Calculated properties

single manganese adatom at the B-type step edge, with its triangular microfacet, on rhodium (111); transition-state theory on PBEsol (remark: the same calculation in r2SCAN+rVV10 missed its lab check on barriers); hopping rate per path for step descent at 25 °C: 31 s⁻¹; hopping rate per path for step descent at 100 °C: 4800 s⁻¹; hopping rate per path for step descent at 250 °C: 1.5e+06 s⁻¹; hopping rate per path for step descent at 400 °C: 3.5e+07 s⁻¹